Simulation summary

unsupported (1̄01) nanosheet comprising 8 cationic layers of m-Hf₀.₅Zr₀.₅O₂ (P21/c), layered Hf/Zr ordering, 1 adsorbed NH₃ per face, 35 Å² surface cell | PBEsol on r2SCAN+rVV10 geometries (remark: not checked against measurements) | specific surface energy (mean of both faces, relative to the crystal and free NH3 at 0 K): 0.91 J m-2 | E_form from bulk monoclinic P21/c and free molecular NH₃ at 0 K: 248.2 meV per cation | energy of adsorption on the initially bare film, per NH₃ (negative when energetically favoured): -1.082 eV
unsupported (010) nanosheet comprising 5 cationic layers of m-HfO₂ (P21/c), clean surface | HSE06 on r2SCAN+rVV10 geometries (remark: not checked against measurements; it may have no barrier to the lower form; only metastable) | specific surface energy (mean of both faces): 1.79 J m-2 | total energy relative to the bulk m-phase (P21/c): 587.3 meV per cation | vacuum-level difference ΔE_vac between the two sides (absolute value): 0.09 eV
unsupported (100) nanosheet comprising 6 cationic layers of orthorhombic Pca21-ZrO₂, polarization along c, NH substituted for O on both surfaces, 1 per surface per 26 Å² cell | r2SCAN+rVV10 (remark: not checked against measurements) | specific surface energy (mean of both faces, relative to the crystal and free NH3 and H2O at 0 K): 2.45 J m-2 | excess energy over the bulk monoclinic (P21/c) polymorph and free NH₃ and H₂O molecules at 0 K: 689.8 meV per cation | bulk energy of the parent phase with respect to monoclinic P21/c bulk: 34.8 meV per cation | surface functionalization energy per O replaced by NH (from the bare film, reactant NH₃, byproduct H₂O, negative if downhill): 1.093 eV
unsupported 6-cation-layer slab model of the brookite TiO₂ (001) surface, 2 adsorbed HCl per face per 50 Å² surface unit cell, indices based on a 9.2 × 5.4 × 5.1 Å unit cell | LDA on r2SCAN+rVV10 geometries (remark: not checked against measurements) | specific surface energy (mean of both faces, relative to the crystal and free HCl at 0 K): 0.36 J m-2 | energy of adsorption on the initially bare film, per HCl (negative when energetically favoured): -1.501 eV